Simulation summary

Calculations on YSc3Sb4 in Cmmm with r2SCAN yield a DOS within ~0.4 eV of EF of 0.153 states/eV per atom.
Calculations on TiVN in No. 156 with LDA yield a DOS within ~0.4 eV of EF of 0.582 states/eV per atom.
With HSE12, we obtain for ZrI2Cl in No. 40 a DOS within ~0.4 eV of EF of 0.121 states/eV per atom.
With r2SCAN+D3(BJ)-ATM, we obtain for neutral H in an interstitial position (H_i) in Ti5Ge3 in No. 69 (supercell size: 32 atoms) a DOS within ~0.4 eV of EF of 0.923 states/eV per atom.